DFT results

Formula; System; Theory; Remark; Relative energy with respect to the preferred configuration with site symmetry 1 [eV]; Average Mo nearest-neighbor distance [angstrom]; Distance from Mo to its closest neighboring atom [angstrom]; Longest Mo nearest-neighbor bond length [angstrom]; off-centre displacement of molybdenum [angstrom]; Magnetic moment per dopant atom [μ_B]
orthorhombic Pmc2₁ MgZnO2 with Mo at 1.3×10²¹ cm⁻³ on 6.25% of Zn sites; ordered alloy, periodic array of neutral dopants, at the undoped r2SCAN lattice, lowest competing form, site symmetry 1; DFT (r2SCAN); not checked against measurements; 0.04; 2.063; 2.000; 2.128; 0.38; 3.01